DFT results

Calculations on AgGa$_{6}$Al in #2 with r2SCAN yield a principal component of the electric field gradient at the silver site of 6.21 ×10²¹ V/m², a η$_{Q}$(Ag) of 0.06, a principal component of the electric field gradient at the aluminum site of -1.73 ×10²¹ V/m², a η$_{Q}$(Al) of 0.68, a magnitude of C$_{Q}$(Al) of 6.13 MHz and a highest-frequency Al NQR line of 1.71 MHz.
With r2SCAN, we obtain for Ba2IrAgZn6 in Fm-3m a principal component of the electric field gradient at the barium site of 0.00 ×10²¹ V/m², a principal component of the electric field gradient at the iridium site of 0.00 ×10²¹ V/m², a principal component of the electric field gradient at the silver site of 0.00 ×10²¹ V/m², a principal component of the electric field gradient at the zinc site of -13.0 ×10²¹ V/m², a η$_{Q}$(Zn) of 0.00 and a magnitude of C$_{Q}$(Zn) of 38.4 MHz.
With r2SCAN+U+rVV10, we obtain for PbCd2MnCl8 in P2/m a principal component of the electric field gradient at the lead site of -6.96 ×10²¹ V/m², a η$_{Q}$(Pb) of 0.87, a principal component of the electric field gradient at the cadmium site of -1.91 ×10²¹ V/m², a η$_{Q}$(Cd) of 0.76, a principal component of the electric field gradient at the manganese site of 2.33 ×10²¹ V/m² and a η$_{Q}$(Mn) of 0.33.
With r2SCAN, we obtain for Ca$_{3}$Rh$_{2}$Ga$_{4}$ in #12 a principal component of the electric field gradient at the rhodium site of 5.25 ×10²¹ V/m² and a η$_{Q}$(Rh) of 0.05.
With r2SCAN+rVV10, we obtain for C$_{14}$H$_{19}$NO$_{4}$ in #2 a principal component of the electric field gradient at the nitrogen site of 6.66 ×10²¹ V/m², a η$_{Q}$(N) of 0.82, a magnitude of C$_{Q}$(N) of 3.29 MHz and a highest-frequency N NQR line of 3.14 MHz.
Calculations on AgNi(CO$_{3}$)$_{2}$ in #15 with r2SCAN+U yield a principal component of the electric field gradient at the silver site of 9.91 ×10²¹ V/m², a η$_{Q}$(Ag) of 0.05, a principal component of the electric field gradient at the nickel site of -2.06 ×10²¹ V/m², a η$_{Q}$(Ni) of 0.25, a magnitude of C$_{Q}$(Ni) of 8.05 MHz and a highest-frequency Ni NQR line of 4.07 MHz.
Calculations on Y2Ga2Sn in Cmmm with r2SCAN yield a principal component of the electric field gradient at the tin site of 10.2 ×10²¹ V/m² and a η$_{Q}$(Sn) of 0.63.
With r2SCAN, we obtain for MgPd$_{3}$In$_{2}$ in #164 a principal component of the electric field gradient at the magnesium site of 0.04 ×10²¹ V/m², a principal component of the electric field gradient at the indium site of 0.29 ×10²¹ V/m², a η$_{Q}$(In) of 0.00, a magnitude of C$_{Q}$(In) of 5.33 MHz and a highest-frequency In NQR line of 0.888 MHz.
With r2SCAN+U, we obtain for RbCuAl(PO$_{4}$)$_{2}$ in #14 a principal component of the electric field gradient at the rubidium site of 2.13 ×10²¹ V/m², a η$_{Q}$(Rb) of 0.26, a magnitude of C$_{Q}$(Rb) of 6.88 MHz, a highest-frequency Rb NQR line of 3.48 MHz, a principal component of the electric field gradient at the copper site of -17.8 ×10²¹ V/m² and a η$_{Q}$(Cu) of 0.10.
Calculations on PbTmCuSe$_{3}$ in #62 with r2SCAN yield a principal component of the electric field gradient at the lead site of -6.12 ×10²¹ V/m², a η$_{Q}$(Pb) of 0.18, a principal component of the electric field gradient at the copper site of -1.39 ×10²¹ V/m², a η$_{Q}$(Cu) of 0.40, a magnitude of C$_{Q}$(Cu) of 7.37 MHz and a highest-frequency Cu NQR line of 3.78 MHz.
Calculations on Na$_{2}$HfSnS$_{4}$ in #10 with r2SCAN yield a principal component of the electric field gradient at the hafnium site of -18.7 ×10²¹ V/m², a η$_{Q}$(Hf) of 0.30, a magnitude of C$_{Q}$(Hf) of 1523 MHz, a highest-frequency Hf NQR line of 323 MHz, a principal component of the electric field gradient at the tin site of 3.03 ×10²¹ V/m² and a η$_{Q}$(Sn) of 0.18.
With r2SCAN, we obtain for Cs$_{3}$Mg$_{2}$H$_{7}$ in #139 a principal component of the electric field gradient at the magnesium site of -1.12 ×10²¹ V/m², a η$_{Q}$(Mg) of 0.00, a magnitude of C$_{Q}$(Mg) of 5.39 MHz and a highest-frequency Mg NQR line of 1.62 MHz.
With r2SCAN, we obtain for Ti$_{2}$Pd$_{2}$Ag$_{2}$InAl in #115 a principal component of the electric field gradient at the indium site of 3.52 ×10²¹ V/m², a η$_{Q}$(In) of 0.02, a magnitude of C$_{Q}$(In) of 65.7 MHz, a highest-frequency In NQR line of 10.9 MHz, a principal component of the electric field gradient at the aluminum site of 0.73 ×10²¹ V/m² and a η$_{Q}$(Al) of 0.10.
Calculations on La$_{3}$PtIn$_{3}$Ge$_{2}$ in #189 with r2SCAN yield a principal component of the electric field gradient at the lanthanum site of -2.56 ×10²¹ V/m², a η$_{Q}$(La) of 0.79, a magnitude of C$_{Q}$(La) of 12.7 MHz, a highest-frequency La NQR line of 2.55 MHz, a principal component of the electric field gradient at the indium site of -10.9 ×10²¹ V/m² and a η$_{Q}$(In) of 0.02.
Calculations on K$_{2}$HgCdBr$_{6}$ in #146 with r2SCAN+rVV10 yield a principal component of the electric field gradient at the cadmium site of 1.49 ×10²¹ V/m² and a η$_{Q}$(Cd) of 0.00.
Calculations on Hf$_{3}$Zr$_{4}$ in #176 with r2SCAN yield a principal component of the electric field gradient at the hafnium site of 7.99 ×10²¹ V/m², a η$_{Q}$(Hf) of 0.22, a magnitude of C$_{Q}$(Hf) of 651 MHz and a highest-frequency Hf NQR line of 139 MHz.
With r2SCAN, we obtain for La$_{3}$Pd$_{4}$Si$_{2}$ in #12 a principal component of the electric field gradient at the silicon site of 0.96 ×10²¹ V/m² and a η$_{Q}$(Si) of 0.35.
Calculations on GdBiO$_{2}$Br$_{2}$ in #99 with r2SCAN+rVV10 yield a principal component of the electric field gradient at the gadolinium site of 12.8 ×10²¹ V/m², a η$_{Q}$(Gd) of 0.00, a magnitude of C$_{Q}$(Gd) of 394 MHz, a highest-frequency Gd NQR line of 197 MHz, a principal component of the electric field gradient at the bismuth site of -11.7 ×10²¹ V/m² and a η$_{Q}$(Bi) of 0.00.
Calculations on LuTl$_{3}$ in #221 with r2SCAN yield a principal component of the electric field gradient at the lutetium site of 0.00 ×10²¹ V/m², a principal component of the electric field gradient at the thallium site of 28.4 ×10²¹ V/m² and a η$_{Q}$(Tl) of 0.00.
Calculations on Ag7Au2In2 in C2/m with r2SCAN yield a principal component of the electric field gradient at the indium site of 11.6 ×10²¹ V/m², a η$_{Q}$(In) of 0.44, a magnitude of C$_{Q}$(In) of 216 MHz and a highest-frequency In NQR line of 35.4 MHz.
With r2SCAN+rVV10, we obtain for BiPaS$_{4}$ in #12 a principal component of the electric field gradient at the bismuth site of 10.5 ×10²¹ V/m², a η$_{Q}$(Bi) of 0.06, a magnitude of C$_{Q}$(Bi) of 107 MHz, a highest-frequency Bi NQR line of 17.9 MHz, a principal component of the electric field gradient at the protactinium site of 25.4 ×10²¹ V/m² and a η$_{Q}$(Pa) of 0.04.
Calculations on Sr$_{2}$Cu$_{3}$AlGe$_{4}$ in #115 with r2SCAN yield a principal component of the electric field gradient at the strontium site of 2.76 ×10²¹ V/m², a η$_{Q}$(Sr) of 0.40, a magnitude of C$_{Q}$(Sr) of 20.3 MHz, a highest-frequency Sr NQR line of 3.34 MHz, a principal component of the electric field gradient at the aluminum site of -1.10 ×10²¹ V/m² and a η$_{Q}$(Al) of 0.00.
With r2SCAN, we obtain for YP$_{2}$ in #14 a principal component of the electric field gradient at the yttrium site of -4.80 ×10²¹ V/m² and a η$_{Q}$(Y) of 0.59.
Calculations on K$_{2}$CrO$_{3}$(SO$_{4}$) in #14 with r2SCAN yield a principal component of the electric field gradient at the chromium site of 3.93 ×10²¹ V/m², a η$_{Q}$(Cr) of 0.20, a magnitude of C$_{Q}$(Cr) of 14.3 MHz, a highest-frequency Cr NQR line of 7.18 MHz, a principal component of the electric field gradient at the sulfur site of 6.49 ×10²¹ V/m² and a η$_{Q}$(S) of 0.05.